Computed values

dication [Ru(H$_{2}$NSO$_{3}$)(H$_{2}$O)$_{5}$]²⁺ in water, octahedral, doublet, ligand bound by 1 amide N; ligand, in any protonation state: sulfamate / ωB97M-V/SMD//B3LYP-D4 with no outer waters / Wiberg bond order from Ru to the ligand's amide N 0.43 / lowest Wiberg index between ruthenium and an aqua ligand 0.31 / largest Ru–water Wiberg bond order 0.44